Simulation summary

DFT-r2SCAN run on La-Sc-Zr compound LaSc2Zr (#160) finished: nearest-neighbour Sc–Zr distance = 3.16 angstrom, minimum La–La interatomic distance = 3.38 angstrom
DFT-r2SCAN run on ordered YRh2Sn0.5Ge1.5 (#115) finished: nearest-neighbour Rh–Ge distance = 2.39 angstrom, nearest-neighbour Rh–Sn distance = 2.58 angstrom, nearest-neighbour Y–Rh distance = 3.17 angstrom
DFT-r2SCAN run on Yb7Au3 (P63mc) finished: nearest-neighbour Yb–Au distance = 2.93 angstrom
DFT-r2SCAN run on Co-Pt compound Co5Pt7 (#8) finished: minimum Co–Co interatomic distance = 2.51 angstrom, nearest-neighbour Co–Pt distance = 2.54 angstrom, minimum Pt–Pt interatomic distance = 2.65 angstrom
DFT-r2SCAN run on BaCaPa2O7 (I-4m2) finished: nearest-neighbour Pa–O distance = 2.03 angstrom, nearest-neighbour Ca–O distance = 2.33 angstrom, nearest-neighbour Ba–O distance = 2.85 angstrom
r²SCAN+rVV10 run on BaAg2BiP (P4/nmm) finished: nearest-neighbour Ag–P distance = 2.45 angstrom, nearest-neighbour Ag–Bi distance = 3.00 angstrom, nearest-neighbour Ba–Ag distance = 3.40 angstrom
r²SCAN+U run on 6H hexagonal perovskite caesium nickel fluoride finished: nearest-neighbour Ni–F distance = 2.03 angstrom, nearest-neighbour Cs–F distance = 3.02 angstrom
DFT-r2SCAN run on Ti-Zn-In compound Ti6ZnIn (#123) finished: minimum Ti–Ti interatomic distance = 2.83 angstrom, nearest-neighbour Ti–Zn distance = 2.83 angstrom, nearest-neighbour Ti–In distance = 2.91 angstrom
DFT-r2SCAN run on SrP6N12H4 (#42) finished: nearest-neighbour N–H distance = 1.02 angstrom, nearest-neighbour P–N distance = 1.59 angstrom, nearest-neighbour Sr–N distance = 2.65 angstrom
DFT-r2SCAN run on Ca-Pd-Zn compound CaPdZn2 (#63) finished: nearest-neighbour Pd–Zn distance = 2.63 angstrom, nearest-neighbour Ca–Pd distance = 2.87 angstrom
DFT-r2SCAN run on lanthanum platinum gold nitride La6Pt2AuN (#14) finished: nearest-neighbour La–N distance = 2.49 angstrom, nearest-neighbour La–Pt distance = 2.93 angstrom, nearest-neighbour La–Au distance = 2.98 angstrom
DFT-r2SCAN run on zinc zirconium nitride ZnZr6N3 (#11) finished: nearest-neighbour Zr–N distance = 2.18 angstrom, nearest-neighbour Zn–Zr distance = 2.69 angstrom
r²SCAN+U run on Bi4CoFe3O8(AsO4)4 (#2) finished: nearest-neighbour As–O distance = 1.66 angstrom, nearest-neighbour Co–O distance = 1.74 angstrom, nearest-neighbour Fe–O distance = 1.96 angstrom, nearest-neighbour Bi–O distance = 2.15 angstrom
DFT-r2SCAN run on Y-Mg-In compound Y6MgIn5 (#65) finished: nearest-neighbour Y–In distance = 3.18 angstrom, nearest-neighbour Y–Mg distance = 3.27 angstrom
r²SCAN+rVV10 run on C15H9BrClF4IO3 (#2) finished: nearest-neighbour H–Cl distance = 2.05 angstrom, nearest-neighbour C–I distance = 2.12 angstrom
DFT-r2SCAN run on rubidium potassium thallium fluoride Rb3K2TlF6 (#12) finished: nearest-neighbour K–F distance = 2.69 angstrom, nearest-neighbour Rb–F distance = 2.76 angstrom, nearest-neighbour Tl–F distance = 2.77 angstrom
r²SCAN+rVV10 run on Bi4CdSe7 (P-3m1) finished: nearest-neighbour Bi–Se distance = 2.84 angstrom, nearest-neighbour Cd–Se distance = 2.84 angstrom
DFT-r2SCAN run on lanthanum palladium silicide LaPdSi (#109) finished: nearest-neighbour Pd–Si distance = 2.46 angstrom, nearest-neighbour La–Pd distance = 3.22 angstrom
DFT-r2SCAN run on Sc2GaSn (P21/m) finished: nearest-neighbour Ga–Sn distance = 2.73 angstrom, nearest-neighbour Sc–Ga distance = 2.83 angstrom
DFT-r2SCAN run on Y-Pd-Al-Sn compound Y3PdAl3Sn2 (#189) finished: nearest-neighbour Pd–Al distance = 2.71 angstrom, nearest-neighbour Y–Pd distance = 2.89 angstrom, nearest-neighbour Al–Sn distance = 2.90 angstrom
DFT-r2SCAN run on vanadium telluride V2Te3 (#11) finished: nearest-neighbour V–Te distance = 2.61 angstrom
DFT-r2SCAN run on chromium cobalt boride Cr2CoB2 (#127) finished: minimum B–B interatomic distance = 1.79 angstrom, nearest-neighbour Co–B distance = 2.20 angstrom, nearest-neighbour Cr–B distance = 2.20 angstrom
r²SCAN+rVV10 run on CeAgTeSe (#166) finished: nearest-neighbour Ag–Te distance = 2.87 angstrom, nearest-neighbour Ce–Se distance = 2.88 angstrom
DFT-r2SCAN run on Ca-La-Mg compound CaLa2Mg3 (#123) finished: nearest-neighbour La–Mg distance = 3.42 angstrom, nearest-neighbour Ca–Mg distance = 3.45 angstrom